First-principles data

Q: What does r²SCAN give for an O atom (bonded to 3 In and 1 Zn; 2.37 Å from the defect) at interstitial H (charge -1; as H on metal; nearest metals Zn at 1.8 Å, In at 1.8 Å, In at 2.6 Å, In at 3.2 Å and Ga at 3.3 Å) in InGaZnO₄ with an amorphous structure (remark: such values missed their lab check; a learned potential made the glass; usually not the lowest form at this charge; includes a lasting rearrangement of the glass)?
A: The ¹⁷O quadrupolar coupling constant C_Q is -3.28 MHz and the EFG asymmetry parameter η is 0.61.

Q: What does LAK on r2SCAN geometries give for an O atom (bonded to 1 In, 1 Ga and 1 Zn; 3.25 Å from the defect) at interstitial H (charge +1; as a hydroxyl; nearest metals Ga at 2.5 Å, Zn at 2.7 Å, In at 2.8 Å, Ga at 3.4 Å and Ga at 3.4 Å) in amorphous In-Ga-Zn-O (In:Ga:Zn = 1:3:2) (remark: such values missed their lab check; a learned potential made the glass)?
A: The ¹⁷O quadrupolar coupling constant C_Q is 4.95 MHz.

Task: estimate the LAK on r2SCAN geometries result for an O atom (bonded to 1 In, 1 Ga and 1 Zn; 3.94 Å from the defect) at an O vacancy holding one H (charge +1; as H on metal; the missing O was bonded to 2 In, 1 Ga and 1 Zn; nearest metals In at 2.1 Å, Zn at 2.2 Å, In at 2.2 Å, Ga at 2.5 Å and Zn at 3.0 Å) in amorphous In-Ga-Zn oxide (In:Ga:Zn = 2:1:1) (remark: such values missed their lab check; a learned potential made the glass).
Answer: ¹⁷O quadrupolar coupling constant C_Q 3.16 MHz

Task: estimate the HSE06 on r2SCAN geometries result for an O atom (bonded to 2 Ga and 1 Zn; 2.89 Å from the defect) at an O vacancy (charge 0; the missing O was bonded to 2 Ga and 1 Zn; nearest metals Zn at 1.6 Å, Ga at 1.6 Å, Ga at 2.7 Å, Zn at 3.7 Å and Ga at 3.7 Å) in a-GaZnO (Ga:Zn = 1:1) (remark: such values missed their lab check; a learned potential made the glass).
Answer: ¹⁷O quadrupolar coupling constant C_Q 5.74 MHz

Q: What does HSE06 on r2SCAN geometries give for an O atom (bonded to 2 In, 1 Ga and 1 Zn; 3.09 Å from the defect) at interstitial H (charge +1; as a hydroxyl; nearest metals In at 2.3 Å, In at 2.6 Å, In at 2.7 Å, In at 2.7 Å and Ga at 3.0 Å) in amorphous In-Ga-Zn oxide (In:Ga:Zn = 2:2:1) (remark: such values missed their lab check; a learned potential made the glass; includes a lasting rearrangement of the glass)?
A: The ¹⁷O quadrupolar coupling constant C_Q is 1.53 MHz.

Q: What does LAK on r2SCAN geometries give for an O atom (bonded to 4 Zn; 3.41 Å from the defect) at an O vacancy holding two H (charge +2; as one H on metal and a hydroxyl; the missing O was bonded to 3 In; nearest metals In at 2.1 Å, In at 2.2 Å, In at 2.9 Å, Zn at 3.5 Å and In at 3.6 Å) in a-InZnO (In:Zn = 1:5) (remark: such values missed their lab check; a learned potential made the glass)?
A: The ¹⁷O quadrupolar coupling constant C_Q is -1.21 MHz.

Q: What does LAK on r2SCAN geometries give for an O atom (bonded to 1 Ga and 2 Zn; 2.88 Å from the defect) at an O vacancy holding one H (charge +1; as H on metal; the missing O was bonded to 1 In and 2 Zn; nearest metals Zn at 1.9 Å, In at 2.1 Å, Zn at 2.4 Å, Zn at 3.0 Å and Zn at 3.0 Å) in amorphous In-Ga-Zn-O (In:Ga:Zn = 1:3:6) (remark: such values missed their lab check; a learned potential made the glass; the sign means little, as η is near 1)?
A: The ¹⁷O quadrupolar coupling constant C_Q is 1.84 MHz.

Q: What does r2SCAN with semicore states give for an O atom (bonded to 2 Ga and 1 Zn at 1.84 to 1.98 Å) in amorphous In-Ga-Zn oxide (In:Ga:Zn = 2:3:1) (defect-free, quenched sample 2) (remark: such values missed their lab check; a learned potential made the glass)?
A: The ¹⁷O quadrupolar coupling constant C_Q is 5.99 MHz.

Q: What does HSE06 on r2SCAN geometries give for an O atom (of a hydroxyl; neighbours Ga at 1.95 Å (which has 3 O), Zn at 2.26 Å (4 O), In at 2.35 Å (5 O); H at 1.022 Å; 1.02 Å from the defect) at interstitial H (charge -1; as a hydroxyl; nearest metals Zn at 2.3 Å, Ga at 2.3 Å, Zn at 2.6 Å, Zn at 2.7 Å and In at 2.7 Å) in amorphous In-Ga-Zn-O (In:Ga:Zn = 4:2:3) (remark: such values missed their lab check; a learned potential made the glass; metals trap two of the electrons, and in HSE06 such forms are almost never as stable as charge +1)?
A: The ¹⁷O quadrupolar coupling constant C_Q is -2.44 MHz and the EFG asymmetry parameter η is 0.38.

Q: What does LAK on r2SCAN geometries give for an O atom (bonded to 1 In, 2 Ga and 1 Zn at 1.92 to 2.27 Å) in amorphous In-Ga-Zn-O (In:Ga:Zn = 4:1:1) (melt-quench model no. 4, without defects) (remark: such values missed their lab check; a learned potential made the glass; the sign means little, as η is near 1)?
A: The ¹⁷O quadrupolar coupling constant C_Q is 2.70 MHz.

Q: What does r²SCAN give for an O atom (bonded to 1 In and 3 Zn; 3.73 Å from the defect) at interstitial H (charge -1; as H on metal; nearest metals Zn at 1.8 Å, In at 1.9 Å, Zn at 2.0 Å, Zn at 3.0 Å and In at 3.1 Å) in a-InZnO (In:Zn = 1:1) (remark: such values missed their lab check; a learned potential made the glass; it may ionize in a larger cell; usually not the lowest form at this charge; the sign means little, as η is near 1)?
A: The ¹⁷O quadrupolar coupling constant C_Q is -2.24 MHz and the EFG asymmetry parameter η is 0.96.

Task: estimate the r²SCAN result for an O atom (bonded to 4 In at 2.10 to 2.38 Å) in amorphous In-Zn oxide (In:Zn = 5:1) (defect-free, quenched sample 1) (remark: such values missed their lab check; a learned potential made the glass).
Answer: ¹⁷O quadrupolar coupling constant C_Q 2.10 MHz and EFG asymmetry parameter η 0.81

Task: estimate the r²SCAN result for an O atom (of a hydroxyl; neighbours Ga at 1.94 Å (which has 5 O), Ga at 2.16 Å (5 O); H at 0.978 Å; 0.98 Å from the defect) at interstitial H (charge -1; as a hydroxyl; nearest metals Ga at 2.6 Å, Ga at 2.6 Å, Ga at 2.7 Å, Ga at 2.8 Å and Ga at 2.8 Å) in a-InGaO (In:Ga = 1:5) (remark: such values missed their lab check; a learned potential made the glass; metals trap two of the electrons, and in HSE06 such forms are almost never as stable as charge +1; includes a lasting rearrangement of the glass).
Answer: ¹⁷O quadrupolar coupling constant C_Q -4.86 MHz and EFG asymmetry parameter η 0.74

Q: What does LAK on r2SCAN geometries give for an O atom (bonded to 2 In and 1 Zn at 1.97 to 2.10 Å) in amorphous In-Ga-Zn-O (In:Ga:Zn = 2:1:3) (melt-quench model no. 2, without defects) (remark: such values missed their lab check; a learned potential made the glass)?
A: The ¹⁷O quadrupolar coupling constant C_Q is -4.26 MHz.

Task: estimate the LAK on r2SCAN geometries result for an O atom (bonded to 2 In and 1 Ga; 3.35 Å from the defect) at an O vacancy (charge +2; the missing O was bonded to 3 In; nearest metals In at 2.1 Å, In at 2.2 Å, In at 2.3 Å, In at 3.2 Å and In at 3.3 Å) in amorphous In-Ga-Zn-O (In:Ga:Zn = 3:1:1) (remark: such values missed their lab check; a learned potential made the glass; the sign means little, as η is near 1).
Answer: ¹⁷O quadrupolar coupling constant C_Q -2.24 MHz

Q: What does LAK on r2SCAN geometries give for an O atom (bonded to 2 In and 2 Zn; 3.69 Å from the defect) at interstitial H (charge -1; as a hydroxyl; nearest metals Zn at 2.6 Å, In at 2.7 Å, In at 2.8 Å, Zn at 2.9 Å and Zn at 2.9 Å) in a-InZnO (In:Zn = 1:3) (remark: such values missed their lab check; a learned potential made the glass; it may ionize in a larger cell; metals trap two of the electrons, and in HSE06 such forms are almost never as stable as charge +1)?
A: The ¹⁷O quadrupolar coupling constant C_Q is -2.15 MHz.